We ran PBEsol on SrMgTi2O6 (space group Fm-3m) (remark: doubtful: the cell and its end members may not have kept one structure) and found that its formation energy referenced to the Pm-3m phases of SrTiO3 and MgTiO3 is 6.536 meV per atom.